aqueous Si-N bond rupture in the Si(OSiH3)2(OH)-NHSiH3 cluster model of Si oxynitride with HF2⁻ as the etching species, 3 added explicit waters, c(etchant) = 1 mol/L, along the associative path by B3LYP-D4/C-PCM (remark: this method missed its lab check; a lower path may exist; ωB97M-V's Si-N barriers are far below those from measured etch rates) → Gibbs energy rise at 25 °C (between the two points that set ωB97M-V's barrier) 67.6 kJ/mol
a free-standing (112) film of 6 cation layers cut from anatase (I41/amd) TiO2, with 4 H2O taken up on each face per 29 Å² cell by HSE06 on r²SCAN+rVV10 geometries (remark: not checked against measurements; some molecules are loosely bound and turn easily; sensitive to the arrangement of H; the k-mesh can miss a band edge) → electron affinity (from the bulk band edge, mean of both faces) 4.39 eV
SiH3(NMe2) adsorbed on α-quartz SiO2(0001) with 9.7 geminal silanols per nm², coverage 0.70 per nm², intact by RPA@PBEsol//r²SCAN+rVV10 (remark: not checked against measurements) → adsorption energy (negative if bound) -0.40 eV
reaction Al(N(CH3)2)(CH3)* → Al(CH3)* + N(CH3)2* on Mo(111) by harmonic transition-state theory on optB88-vdW//rev-vdW-DF2 (remark: the same calculation in rev-vdW-DF2 missed its lab check on barriers) → log10 of the forward rate constant in s⁻¹ (200 °C) 8.9, log10 of the forward rate constant in s⁻¹ (300 °C) 9.7, log10 of the forward rate constant in s⁻¹ (400 °C) 10.3, log10 of the backward rate constant in s⁻¹ (300 °C, per site at unit coverages) 9.8
amorphous Al2O3 with 7.2 OH per nm², reaction O-H* + Hf(NMe2)4 → O-Hf(NMe2)3* + HNMe2 (Hf(NMe2)4 = tetrakis(dimethylamido)hafnium) at a full inhibitor layer of acetylacetone (enol) (bound by Hacac + OH* → C5H7O2* + H2O; 3.6 per nm²), 1.11 nm² cell by optB88-vdW//r²SCAN+rVV10 (remark: not checked against measurements; one patch of a glass that a learned potential made; the slab has a lower form) → reaction energy (from the separated reactants to the separated products) 0.04 eV
β-Si3N4(0001) with 6.0 NH2 and 6.0 NH per nm², surface N atom (bonded to 2 Si, and to Hf of the adsorbate; 1.5 Å below the adsorbate-free surface's top heavy atom) beside the adsorbed product of the step Hf-N-H* + AlMe3 → Hf-N-AlMe2* + CH4 (earlier: HfCl4 binds at N-H and loses Cl as HCl, then NH3 replaces the grafted group's Cl with NH2, releasing HCl (three times)), coverage 0.67 per nm² by r²SCAN ΔSCF on r²SCAN+rVV10 geometries (remark: its lab check passed, but had no case like this; the product may have lower forms) → core-level N 1s binding energy (from the vacuum level of the adsorbate-free surface, calibrated to one measured line) 399.41 eV, core-level N 1s binding-energy shift (relative to the substrate's own line) -1.01 eV, initial-state part of the N 1s shift (relative to the substrate's own line) -0.92 eV, final-state (screening) part of the N 1s shift (relative to the substrate's own line) -0.09 eV
free-standing (100) slab of monoclinic (P21/c) HfO2 with 6 cation layers, each face with 2 extra O in peroxide form per 27 Å² surface cell by one-shot HSE06 on r²SCAN+rVV10 orbitals and geometries (remark: this method missed its lab check; the k-mesh can miss a band edge) → ionisation energy (from the bulk band edge, mean of both faces) 10.09 eV
amorphous In-Ga-Zn oxide (In:Ga:Zn = 1:3:2), In atom (neighbours O at 2.10, 2.13, 2.19, 2.27 and 2.45 Å; H at 1.99 Å; nearest metal Ga at 3.00 Å; 1.99 Å from the defect) at an O vacancy holding one H (charge 0; as H on metal; the missing O was bonded to 1 In and 2 Ga; nearest metals Ga at 1.6 Å, Ga at 1.9 Å, In at 2.5 Å, Zn at 3.3 Å and In at 3.5 Å) by LAK on r²SCAN geometries (remark: not checked against measurements; a learned potential made the glass; it may ionize in a larger cell; the isotropic part lacks core polarization; this form is never the stable one in HSE06) → isotropic ¹¹⁵In hyperfine coupling 691 MHz, principal ¹¹⁵In hyperfine value (smallest in size) 656 MHz, principal ¹¹⁵In hyperfine value (middle in size) 656 MHz, principal ¹¹⁵In hyperfine value (largest in size) 759 MHz